Calculated properties

CdHg2Se3 (#8); Stillinger-Weber (force field) (remark: without LO-TO splitting); maximum zone-center phonon frequency (no LO-TO splitting) 241 1/cm
Cu5PtSn6 (#12); MACE-MPA-0 (machine-learned potential) (remark: without LO-TO splitting); maximum zone-center phonon frequency (no LO-TO splitting) 203 1/cm
delta-HfN; r²SCAN (remark: without LO-TO splitting); maximum zone-center phonon frequency (no LO-TO splitting) 499 1/cm
Ba3SrTe4 (#221), -1% [110] uniaxial strain; PBEsol (remark: without LO-TO splitting); maximum zone-center phonon frequency (no LO-TO splitting) 113 1/cm